Simulation summary

SevenNet-l3i5 (machine-learned potential) run on tetragonal FeCo2Ir2ZnGa2 in P4mm, periodic 1/1 multilayer finished: formation energy = -0.23 eV per atom